DFT results

[r2SCAN meta-GGA] substitutional N on an O site near the amorphous HfO2/amorphous InGaZn4O7 interface, 2.8 Å into the amorphous HfO2 from interface 2, at a site bonded to 3 Hf + 1 Zn (remark: one site in one model; one charge is only metastable; includes a wider rearrangement of the stack; not converged with the cell's size; the same calculation in HSE06 missed its lab check): thermodynamic transition level ε(+1/0) relative to the valence band maximum of amorphous InGaZn4O7 = 1.34 eV